crystal; method; remark; interface separation energy [J m⁻²]
Fm-3m ZrN(100) on I-42d CdGeAs2(110); r2SCAN+rVV10; this method failed a lab check: work of separation; 1.43